Simulation summary

[r2SCAN] HfGeO4 (I41/a), +2.25% shear strain between [100] and [001]: energy relative to the unstrained cell = 1.394 meV/atom, shear stress = 1.892 GPa
[PET-OMAD-S (machine-learned potential)] rhombohedral Zr4CN3 (R-3m), (10-10)-plane biaxial strain: +0.75%: volume = 12 Å³ per atom
[LDA] Ga6AlN7 (C2/m) (remark: doubtful): hole mass (harmonic mean over directions) = 0.709 m_e
[PBEsol] cubic PbNbO3 (Pm-3m): volume = 13 Å³ per atom